Computed values

CsAg (R-3m) by r2SCAN+rVV10 => magnetic moment per atom 0.00 μB/atom
Pt2B2O (I4/mmm, no. 139) by DFT-PBE => magnetic moment per atom 0.00 μB/atom
Li4NCl (R-3m) by DFT-r2SCAN => magnetic moment per atom 0.00 μB/atom
Pb2CdF6 (Immm, no. 71) by DFT-r2SCAN => magnetic moment per atom 0.00 μB/atom
1T-NbS2 by DFT-PBE => magnetic moment per atom 0.00 μB/atom
SnF4 (I4/mmm, no. 139) by r2SCAN+rVV10 => magnetic moment per atom 0.00 μB/atom
Hf2Pd (I4/mmm, no. 139) by DFT-r2SCAN => magnetic moment per atom 0.00 μB/atom
Rb2Pt2Sn (Immm, no. 71) by DFT-PBE => magnetic moment per atom 0.00 μB/atom
TlAlMo2O8 (P-3m1) by DFT-r2SCAN => magnetic moment per atom 0.00 μB/atom
TiCuAl4 (P4/nmm) by DFT-r2SCAN => magnetic moment per atom 0.00 μB/atom
K3MnCrO8 (R3m, no. 160) by r2SCAN+U => magnetic moment per atom 0.00 μB/atom
La3Ru (Pnma) by DFT-r2SCAN => magnetic moment per atom 0.00 μB/atom
ZnCr2O7 (C2/c, no. 15) by r2SCAN+U => magnetic moment per atom 0.00 μB/atom
Lu2ScO3Cl3 (C2/m, no. 12) by BEEF-vdW => magnetic moment per atom 0.00 μB/atom
Na4MgMo3O12 (Ia-3, no. 206) by DFT-r2SCAN => magnetic moment per atom 0.00 μB/atom
orthorhombic GeSe by vdW-DF3-opt2 => magnetic moment per atom 0.00 μB/atom